Relaxed structures from a DFT study of the reaction Ge-O-H* + SiMe3(NMe2) → Ge-O-SiMe3* + HNMe2 (next cycle's ligand exchange; following O-H* + GeCl4 → O-GeCl3* + HCl and then O-GeCl3* + H2O → O-GeCl2(OH)* + HCl and then O-GeCl2(OH)* + H2O → O-GeCl(OH)2* + HCl and then O-GeCl(OH)2* + H2O → O-Ge(OH)3* + HCl; the grafted Ge is bonded to one O of the surface) on α-cristobalite SiO2(101) with 4.9 single silanols per nm²

They can include metastable forms, forms that only their symmetry keeps from distorting, and reference structures, such as a clean host or a free molecule. Many lattices were held, and may come from another functional. Learned potentials proposed many of the starting structures, and made any amorphous part.

A slab (5 C, 1 Ge, 33 H, 1 N, 67 O and 33 Si atoms), relaxed in r2SCAN+rVV10 with the first 40 atoms held:
140
Lattice="12.8567 0 0 -2.0524 12.6918 0 0 0 27.5" pbc="T T F"
H 7.08 2.814 6
H 3.353 5.987 6
H -0.375 9.16 6
H 8.755 12.333 6
H 1.73 0.184 6.474
H 10.859 3.357 6.474
H 7.132 6.53 6.474
H 3.405 9.703 6.474
O 5.86 1.102 7.332
O 2.133 4.275 7.332
O 11.262 7.448 7.332
O 7.535 10.621 7.332
Si 6.589 2.542 7.355
Si 2.862 5.715 7.355
Si -0.866 8.888 7.355
Si 8.264 12.061 7.355
Si 2.254 0.294 7.843
O 9.266 0.518 7.774
Si 11.383 3.467 7.843
O 5.539 3.691 7.774
Si 7.656 6.64 7.843
O 1.812 6.864 7.774
Si 3.929 9.813 7.843
O 10.942 10.037 7.774
O 0 2.816 7.898
O 9.129 5.989 7.898
O 5.402 9.162 7.898
O 1.675 12.335 7.898
Si 5.232 0.017 8.345
O 2.383 1.84 8.29
Si 1.505 3.19 8.345
O 11.512 5.013 8.29
Si 10.634 6.363 8.345
O 7.785 8.186 8.29
Si 6.907 9.536 8.345
O 4.058 11.358 8.29
O 7.806 2.577 8.414
O 4.078 5.75 8.414
O 0.351 8.923 8.414
O 9.48 12.096 8.414
Si 5.383 4.897 8.844
Si 9.104 1.719 8.852
O 10.41 2.67 8.867
O 6.682 5.854 8.863
Si 1.651 8.065 8.853
O 2.951 9.025 8.866
Si 10.774 11.236 8.85
O -0.773 12.187 8.87
O 1.56 3.801 9.837
O 10.691 7.019 9.816
O 6.938 10.201 9.816
O 5.19 0.598 9.858
O 8.883 1.155 10.35
O 5.23 4.324 10.343
O 1.48 7.468 10.345
O 10.523 10.649 10.332
O 9.313 5.284 11.197
O 5.463 8.553 11.198
O 0.186 2.113 11.313
Si 0.93 3.547 11.296
Si 10.046 6.726 11.257
Si 6.288 9.943 11.264
Si 4.632 0.444 11.367
O 1.777 11.744 11.545
O -0.132 4.731 11.594
O 8.986 7.889 11.61
O 3.666 1.689 11.727
O 5.289 11.147 11.655
Si 5.766 4.592 11.848
Si 11.075 10.792 11.845
Si 9.46 1.329 11.855
Si 1.979 7.667 11.874
O -0.311 10.142 11.934
O 10.929 0.68 11.955
O 7.221 3.94 12.091
O 3.46 7.063 12.104
O 5.906 6.166 12.183
O 9.596 2.886 12.268
Si 4.996 7.492 12.337
O 2.073 9.227 12.267
O -1.633 12.34 12.284
O 5.885 0.521 12.39
Si 12.45 1.034 12.372
O 2.084 3.643 12.427
Si 8.774 4.273 12.35
O 11.21 6.754 12.384
O 7.462 9.906 12.377
Si 1.165 10.553 12.463
Si -0.34 5.864 12.731
Si 8.766 9.024 12.745
Si 3.455 2.876 12.818
O 4.705 3.894 12.832
O 0.944 6.844 12.816
O 10.056 9.999 12.829
Si 5.105 12.298 12.777
O 8.464 0.55 12.863
O 8.993 4.988 13.802
O 5.21 8.174 13.803
O 12.563 1.67 13.86
O 1.138 10.908 14.022
H 6.116 8.145 14.146
H 9.891 4.922 14.16
O -0.685 5.137 14.152
O 8.417 8.308 14.168
O 4.777 11.636 14.234
O 3.271 2.328 14.329
H -0.312 4.257 14.295
H 8.719 7.397 14.276
H 4.909 10.685 14.33
H 0.167 1.109 14.511
H 3.983 1.76 14.712
H -0.045 8.331 14.684
H 2.11 1.209 14.941
H 2.091 7.04 15.008
H 3.254 12.485 15.143
H -1.488 9.241 15.16
O 1.722 0.375 15.29
O 4.512 0.274 15.439
H 11.411 7.481 15.378
C -0.84 8.399 15.429
Ge 1.013 11.938 15.447
H 2.456 8.702 15.494
C 2.349 7.675 15.858
H 3.33 7.351 16.219
H -0.018 5.452 16.555
H 0.446 10.057 16.742
N -0.27 8.608 16.761
O 0.908 10.97 16.857
Si 1.089 7.56 17.225
C 0.511 5.799 17.447
H 10.885 9.62 17.476
H 1.361 5.129 17.61
H 10.886 7.881 17.833
C -1.333 8.774 17.755
H -0.16 5.694 18.304
H -0.905 8.986 18.735
H 1.987 9.304 18.732
C 1.774 8.235 18.819
H 2.712 7.723 19.059
H 1.102 8.086 19.667

A slab (5 C, 1 Ge, 33 H, 1 N, 67 O and 33 Si atoms), relaxed in r2SCAN+rVV10 with the first 40 atoms held:
140
Lattice="12.8567 0 0 -2.0524 12.6918 0 0 0 27.5" pbc="T T F"
H 7.08 2.814 6
H 3.353 5.987 6
H -0.375 9.16 6
H 8.755 12.333 6
H 1.73 0.184 6.474
H 10.859 3.357 6.474
H 7.132 6.53 6.474
H 3.405 9.703 6.474
O 5.86 1.102 7.332
O 2.133 4.275 7.332
O 11.262 7.448 7.332
O 7.535 10.621 7.332
Si 6.589 2.542 7.355
Si 2.862 5.715 7.355
Si -0.866 8.888 7.355
Si 8.264 12.061 7.355
Si 2.254 0.294 7.843
O 9.266 0.518 7.774
Si 11.383 3.467 7.843
O 5.539 3.691 7.774
Si 7.656 6.64 7.843
O 1.812 6.864 7.774
Si 3.929 9.813 7.843
O 10.942 10.037 7.774
O 0 2.816 7.898
O 9.129 5.989 7.898
O 5.402 9.162 7.898
O 1.675 12.335 7.898
Si 5.232 0.017 8.345
O 2.383 1.84 8.29
Si 1.505 3.19 8.345
O 11.512 5.013 8.29
Si 10.634 6.363 8.345
O 7.785 8.186 8.29
Si 6.907 9.536 8.345
O 4.058 11.358 8.29
O 7.806 2.577 8.414
O 4.078 5.75 8.414
O 0.351 8.923 8.414
O 9.48 12.096 8.414
Si 5.383 4.898 8.844
Si 10.774 11.237 8.849
Si 9.104 1.718 8.853
O 10.41 2.669 8.866
O 6.682 5.855 8.862
Si 1.65 8.064 8.857
O 2.952 9.022 8.865
O -0.773 12.187 8.87
O 1.56 3.793 9.841
O 10.693 7.02 9.814
O 6.938 10.204 9.814
O 5.201 0.602 9.855
O 5.233 4.328 10.344
O 10.516 10.65 10.33
O 8.88 1.154 10.35
O 1.469 7.476 10.352
O 9.318 5.279 11.192
O 5.46 8.551 11.189
O 0.175 2.115 11.319
Si 0.929 3.545 11.302
Si 10.049 6.721 11.255
Si 6.283 9.941 11.259
Si 4.63 0.436 11.358
O 1.771 11.735 11.509
O -0.116 4.741 11.602
O 8.983 7.882 11.604
O 5.283 11.144 11.649
O 3.666 1.683 11.716
Si 5.766 4.598 11.848
Si 11.07 10.791 11.841
Si 9.452 1.327 11.857
Si 1.966 7.672 11.884
O -0.317 10.142 11.925
O 10.92 0.676 11.962
O 7.222 3.95 12.096
O 3.452 7.068 12.092
O 5.898 6.171 12.19
O 9.59 2.883 12.273
Si 4.985 7.497 12.33
O 2.069 9.234 12.273
O -1.64 12.338 12.286
O 5.87 0.505 12.398
Si 12.44 1.033 12.376
O 2.085 3.622 12.435
Si 8.777 4.275 12.351
O 11.21 6.751 12.381
O 7.457 9.903 12.372
Si 1.158 10.561 12.45
Si -0.337 5.87 12.744
Si 8.76 9.019 12.734
Si 3.465 2.866 12.81
O 4.707 3.891 12.826
O 0.943 6.852 12.838
O 10.049 9.994 12.823
Si 5.098 12.288 12.778
O 8.451 0.549 12.862
O 9.003 4.996 13.8
O 5.189 8.191 13.793
O 12.553 1.655 13.87
O 1.129 10.966 13.994
H 9.909 4.946 14.144
O -0.705 5.123 14.15
H 6.086 8.144 14.154
O 8.414 8.305 14.16
O 4.783 11.616 14.232
O 3.305 2.31 14.324
H -0.319 4.251 14.3
H 8.717 7.393 14.272
H 4.88 10.658 14.305
H 0.217 1.113 14.494
H 4.025 1.757 14.707
H 11.206 8.472 14.741
H 2.139 1.255 14.951
H 3.243 12.427 15.148
O 1.723 0.429 15.293
H 10.405 10.595 15.326
H -0.027 8.671 15.417
Ge 0.986 11.951 15.444
O 4.524 0.222 15.492
H -0.836 7.104 15.506
C -0.996 8.184 15.568
C 10.188 10.995 16.319
H 10.362 12.075 16.298
H 9.122 10.824 16.532
H 8.766 8.197 16.734
O 0.766 10.94 16.816
H -0.228 10.755 16.989
Si 11.165 8.604 17.239
N 11.057 10.373 17.324
H 9.528 6.744 17.389
C 9.478 7.834 17.48
H -0.27 6.998 18.436
H 9.071 8.058 18.471
H 0.418 8.622 18.528
C -0.517 8.055 18.575
C 10.824 10.965 18.642
H -1.859 12.046 18.594
H 9.795 10.805 18.997
H -1.341 10.545 19.374
H -0.936 8.161 19.579

A slab (5 C, 1 Ge, 33 H, 1 N, 67 O and 33 Si atoms), relaxed in r2SCAN+rVV10 with the first 40 atoms held:
140
Lattice="12.8567 0 0 -2.0524 12.6918 0 0 0 27.5" pbc="T T F"
H 7.08 2.814 6
H 3.353 5.987 6
H -0.375 9.16 6
H 8.755 12.333 6
H 1.73 0.184 6.474
H 10.859 3.357 6.474
H 7.132 6.53 6.474
H 3.405 9.703 6.474
O 5.86 1.102 7.332
O 2.133 4.275 7.332
O 11.262 7.448 7.332
O 7.535 10.621 7.332
Si 6.589 2.542 7.355
Si 2.862 5.715 7.355
Si -0.866 8.888 7.355
Si 8.264 12.061 7.355
Si 2.254 0.294 7.843
O 9.266 0.518 7.774
Si 11.383 3.467 7.843
O 5.539 3.691 7.774
Si 7.656 6.64 7.843
O 1.812 6.864 7.774
Si 3.929 9.813 7.843
O 10.942 10.037 7.774
O 0 2.816 7.898
O 9.129 5.989 7.898
O 5.402 9.162 7.898
O 1.675 12.335 7.898
Si 5.232 0.017 8.345
O 2.383 1.84 8.29
Si 1.505 3.19 8.345
O 11.512 5.013 8.29
Si 10.634 6.363 8.345
O 7.785 8.186 8.29
Si 6.907 9.536 8.345
O 4.058 11.358 8.29
O 7.806 2.577 8.414
O 4.078 5.75 8.414
O 0.351 8.923 8.414
O 9.48 12.096 8.414
Si 5.383 4.897 8.844
Si 9.104 1.719 8.852
O 10.41 2.67 8.866
O 6.681 5.855 8.862
Si 1.651 8.065 8.853
O 2.952 9.024 8.866
Si 10.775 11.236 8.852
O -0.773 12.187 8.87
O 1.556 3.802 9.837
O 10.691 7.025 9.812
O 6.937 10.203 9.814
O 5.185 0.589 9.861
O 5.232 4.324 10.343
O 1.479 7.47 10.345
O 10.528 10.651 10.336
O 8.887 1.157 10.351
O 9.301 5.296 11.19
O 5.445 8.571 11.203
O 0.19 2.118 11.323
Si 0.928 3.554 11.298
Si 10.039 6.736 11.251
Si 6.28 9.955 11.26
Si 4.628 0.453 11.372
O -0.134 4.737 11.595
O 8.981 7.903 11.597
O 5.287 11.168 11.639
O 1.767 11.758 11.576
O 3.668 1.707 11.717
Si 5.763 4.603 11.847
Si 9.463 1.342 11.856
Si 1.97 7.673 11.875
Si 11.068 10.793 11.855
O 10.93 0.693 11.965
O -0.316 10.147 11.954
O 7.217 3.953 12.1
O 3.451 7.069 12.111
O 5.902 6.18 12.171
O 9.594 2.901 12.263
Si 8.772 4.287 12.349
Si 4.988 7.501 12.336
O 2.07 9.235 12.264
O -1.638 12.342 12.29
O 5.886 0.537 12.39
Si 12.453 1.04 12.382
O 2.085 3.657 12.426
O 11.203 6.757 12.375
O 7.451 9.918 12.374
Si 1.16 10.557 12.483
Si -0.347 5.871 12.729
Si 8.752 9.029 12.74
Si 3.455 2.888 12.814
O 4.701 3.911 12.833
O 0.933 6.855 12.819
O 10.04 10.003 12.832
Si 5.107 12.312 12.768
O 8.463 0.565 12.863
O 8.997 5.007 13.798
O 5.202 8.174 13.809
O 12.576 1.673 13.871
O 1.142 10.888 14.05
H 9.9 4.957 14.149
H 6.113 8.15 14.141
O 8.371 8.292 14.145
O -0.702 5.156 14.153
O 4.784 11.636 14.22
O 3.275 2.331 14.322
H -0.323 4.283 14.318
H 8.687 7.385 14.251
H 4.923 10.685 14.305
H 0.172 1.108 14.523
H 3.993 1.76 14.69
H -0.904 7.851 14.77
H 1.398 8.258 14.891
H 2.126 1.214 14.968
H 3.284 12.495 15.083
O 1.751 0.378 15.325
O 4.545 0.289 15.38
H -1.119 9.472 15.44
Ge 1.046 11.949 15.456
H 2.981 8.544 15.624
H 2.245 6.936 15.724
C 2.029 8.015 15.745
C -1.228 8.404 15.654
H 10.559 8.214 15.788
H 0.063 5.534 16.698
H 1.141 10.038 16.856
O 0.902 11.036 16.9
N 1.376 8.433 16.987
Si -0.315 7.935 17.207
C -0.402 6.095 17.513
H 11.415 5.761 17.588
H 3.174 8.811 18.013
C 2.263 8.214 18.13
H 2.559 7.159 18.224
H 11.086 9.586 18.325
H 0.097 5.82 18.447
C -0.997 8.891 18.663
H 1.777 8.52 19.058
H -0.233 9.499 19.154
H 11.418 8.233 19.416

A slab (5 C, 1 Ge, 33 H, 1 N, 67 O and 33 Si atoms), relaxed in r2SCAN+rVV10 with the first 40 atoms held:
140
Lattice="12.8567 0 0 -2.0524 12.6918 0 0 0 27.5" pbc="T T F"
H 7.08 2.814 6
H 3.353 5.987 6
H -0.375 9.16 6
H 8.755 12.333 6
H 1.73 0.184 6.474
H 10.859 3.357 6.474
H 7.132 6.53 6.474
H 3.405 9.703 6.474
O 5.86 1.102 7.332
O 2.133 4.275 7.332
O 11.262 7.448 7.332
O 7.535 10.621 7.332
Si 6.589 2.542 7.355
Si 2.862 5.715 7.355
Si -0.866 8.888 7.355
Si 8.264 12.061 7.355
Si 2.254 0.294 7.843
O 9.266 0.518 7.774
Si 11.383 3.467 7.843
O 5.539 3.691 7.774
Si 7.656 6.64 7.843
O 1.812 6.864 7.774
Si 3.929 9.813 7.843
O 10.942 10.037 7.774
O 0 2.816 7.898
O 9.129 5.989 7.898
O 5.402 9.162 7.898
O 1.675 12.335 7.898
Si 5.232 0.017 8.345
O 2.383 1.84 8.29
Si 1.505 3.19 8.345
O 11.512 5.013 8.29
Si 10.634 6.363 8.345
O 7.785 8.186 8.29
Si 6.907 9.536 8.345
O 4.058 11.358 8.29
O 7.806 2.577 8.414
O 4.078 5.75 8.414
O 0.351 8.923 8.414
O 9.48 12.096 8.414
Si 9.107 1.721 8.846
Si 5.384 4.894 8.843
Si 10.775 11.237 8.848
O 10.412 2.673 8.866
O 6.68 5.855 8.863
Si 1.651 8.063 8.854
O 2.951 9.024 8.866
O -0.774 12.189 8.871
O 5.205 0.611 9.849
O 1.541 3.793 9.845
O 10.704 7.035 9.807
O 6.902 10.2 9.823
O 8.905 1.154 10.342
O 5.245 4.284 10.329
O 1.482 7.456 10.342
O 10.523 10.646 10.328
O 9.331 5.302 11.179
Si 10.061 6.743 11.248
Si 0.949 3.569 11.328
O 5.471 8.584 11.283
Si 6.29 9.976 11.3
Si 4.649 0.452 11.355
O 0.212 2.134 11.393
O 1.791 11.752 11.523
O 8.997 7.901 11.601
O 3.67 1.691 11.708
O -0.096 4.759 11.655
O 5.319 11.188 11.731
Si 9.502 1.35 11.832
Si 5.805 4.569 11.822
Si 11.106 10.779 11.829
Si 2.008 7.663 11.864
O -0.279 10.127 11.886
O 10.959 0.674 11.953
O 7.263 3.921 12.075
O 5.938 6.148 12.104
O 3.477 7.028 12.075
O 9.665 2.91 12.228
O 2.127 9.233 12.215
Si 8.813 4.279 12.329
O -1.59 12.328 12.268
O 5.886 0.536 12.386
Si 12.475 1.01 12.397
O 2.131 3.666 12.434
O 11.222 6.782 12.373
Si 5.011 7.453 12.352
O 7.509 9.941 12.368
Si 1.197 10.536 12.412
Si 8.794 9.036 12.735
Si 3.493 2.877 12.803
O 4.761 3.87 12.83
Si -0.321 5.922 12.761
O 0.967 6.893 12.841
O 10.099 9.993 12.83
Si 5.13 12.365 12.835
O 8.496 0.621 12.856
O 9.029 4.986 13.785
O 12.553 1.543 13.93
O 5.187 7.982 13.873
O 1.14 10.88 13.979
H 9.936 4.954 14.127
O -0.712 5.26 14.201
H 6.096 8.108 14.176
O 8.435 8.332 14.163
O 3.316 2.304 14.314
H 8.757 7.431 14.29
O 4.85 11.847 14.336
H 0.239 0.993 14.524
H -0.181 4.52 14.512
H 7.922 11.138 14.502
H 4.053 1.756 14.669
H 10.342 0.13 14.879
H 2.183 1.211 15.025
H 5.642 11.924 15.03
H 3.377 12.458 15.003
H 7.701 2.088 15.161
H 9.456 2.267 15.206
C 8.033 11.856 15.318
O 4.627 0.219 15.376
O 1.823 0.366 15.383
Ge 1.116 11.919 15.365
C 8.562 2.177 15.83
H 6.538 9.861 16.049
H 8.863 11.527 15.957
N 6.772 11.949 16.071
H 8.456 3.117 16.381
O 0.968 10.825 16.719
C 6.504 10.684 16.769
Si 8.664 0.752 17.023
H 5.509 10.703 17.216
H 6.235 0.403 17.381
H 11.077 1.043 17.55
H 0.692 11.297 17.512
H 7.246 10.477 17.553
C 7.098 0.613 18.02
C 10.156 0.942 18.132
H 6.904 1.564 18.526
H 10.276 0.088 18.805
H 10.062 1.838 18.753
H 5.102 12.53 18.788
